First-principles data

| crystal | space group | case | theory | remark | result | expt. |
|---|---|---|---|---|---|---|
| intermetallic Fe4Co5Ni | P4/mmm | - | PET-OMat-S (machine-learned potential) | - | lowest optical phonon frequency at Γ (imaginary shown as negative) 90.52 cm-1 | - |
| tantalum molybdenum nitride (Ta5MoN6) | P-31m | - | LDA | doubtful: it includes the strain energy of another functional's geometry | E_f -1.5 eV per atom | - |
| Au2In6Sn | P-3m1 | -2.4% biaxial strain in the (0001) plane | r2SCAN | doubtful | electronic DOS in a window of about ±0.4 eV centered on the Fermi energy 0.325 states/eV per atom; strain energy Es 9.272 meV per atom | - |
| hexagonal WSi2 | - | - | PBE | - | Hill-averaged shear modulus GH 147.5 GPa; VRH-averaged elastic modulus E 361.9 GPa; C11 423.4 GPa; C12 79.12 GPa; C13 143.1 GPa; C33 411.9 GPa | WSi2 (I4/mmm): shear modulus = 204 GPa, Young's modulus = 468 GPa |
| strontium lithium silicide (SrLi2Si2) | I4/mmm | - | r2SCAN | - | theoretical density 2.450 g/cm³; avg. NN distance rNN 2.668 Å; unit-cell parameter a 4.355 Å; unit cell dimension c 11.27 Å; mean distance d_avg of the 4 nearest atoms from the Li site 2.748 Å | - |
| Pt3CoGeSi3 | Pm | - | MACE-MPA-0 (machine-learned potential) | without LO-TO splitting | top zone-centre optical mode 366 cm-1 | - |
| Hg6PAs | P-6m2 | on the lattice of Ag6PAs | LDA | - | electronic DOS in a window of about ±0.2 eV centered on the Fermi energy 0.353 states/eV per atom | - |
| intermetallic Cu7Zn | P2/m | - | MACE-MPA-0 (machine-learned potential) | - | Hill-averaged shear modulus GH 43.58 GPa; VRH-averaged elastic modulus E 117.1 GPa | - |